Computed values

[mBEEF] Cd₂Y (Fd-3m): enthalpy of formation = -0.4 eV per atom
[HSE06] Sc₄Se₃O₄ (Amm2): enthalpy of formation = -2.8 eV per atom
[HSE06] Pt₄Si₃Ge₅ (P-43m): enthalpy of formation = -0.4 eV per atom
[r2SCAN+rVV10] ZnSc2O (R3m): enthalpy of formation = -1.7 eV per atom
[r2SCAN] Sr₆Te₃S₂Se (C2): enthalpy of formation = -2.2 eV per atom
[SCAN] Ir2B3 (P63/mmc): enthalpy of formation = -0.1 eV per atom
[r2SCAN+D3(BJ)] Zr₄Ti₄Si₃Ge (I4mm): enthalpy of formation = -0.9 eV per atom
[r2SCAN-L] MgLaSn (P4/nmm) (remark: doubtful: it includes the strain energy of another functional's geometry): enthalpy of formation = -0.6 eV per atom